Computed values

Within HSE06 ΔSCF on r2SCAN+rVV10 geometries, a C atom (in C6H18HfN3; bonded to 3 H and N; one of 6 alike) of the adsorbed product of the step N-H* + Hf(NMe2)4 → N-Hf(NMe2)3* + HNMe2 on aminated (001) surface of monoclinic HfO2 with 3.8 bridging NH2 and 3.8 bridging OH groups per nm² (at a coverage of 0.95/nm²) (remark: not checked against measurements; the surface is metastable, as it has a lower form; the product may have lower forms) is found to have a core-level C 1s binding-energy shift (relative to C bonded to 3 H and N in gaseous Hf(NMe2)4, a mean over 8 such atoms) of -1.15 eV.
Within r2SCAN ΔSCF on r2SCAN+rVV10 geometries, a C atom (bonded to H and 2 C; one of 5 alike) of intact adsorbed aniline on dehydrated amorphous SiO2 with strained, exposed Si sites and 1.4 free OH/nm² (at a coverage of 0.69/nm²) (remark: not checked against measurements; one small patch, and a learned potential made the glass; the surface is metastable, as it has a lower form) is found to have a core-level C 1s binding-energy shift (relative to C bonded to H and 2 C in gaseous aniline, a mean over 5 such atoms) of 0.77 eV, an initial-state part of the C 1s shift (relative to C bonded to H and 2 C in gaseous aniline, a mean over 5 such atoms) of 1.46 eV and a final-state (screening) part of the C 1s shift (relative to C bonded to H and 2 C in gaseous aniline, a mean over 5 such atoms) of -0.69 eV.